Within PBEsol, In replacing Ge (In(Ge)) (site 2 of 8) in Ni5Co3Ge8 [Pm, #6] (1 in 16) is found to have a DOS within ~0.4 eV of EF of 0.414 states/eV per atom.